First-principles data

Q: What does vdW-DF2 give for BuSH adsorbed on Ru(0001), with a quarter layer of O in hcp hollows (2×2) (0.99 intact molecules per nm²)?
A: The shortest bond from adsorbate S to surface Ru is 2.55 Å.